Simulation summary

According to PBEsol ΔSCF on r2SCAN+rVV10 geometries, a surface Zr atom (bonded to 6 O, and to P of the adsorbate; 1.6 Å below the adsorbate-free surface's top heavy atom) beside intact adsorbed PH3 on hydroxylated (1̄11) surface of monoclinic ZrO₂ with 4.5 bridging OH groups per nm² (areal coverage of 0.75 per square nanometer) (remark: its lab check passed, but had no case like this; its calibration, in a metal, may not carry over; less sure for a transition metal in a compound) has a core-level Zr 3d5/2 binding energy (from the vacuum level of the adsorbate-free surface, calibrated to one measured line) of 185.53 eV.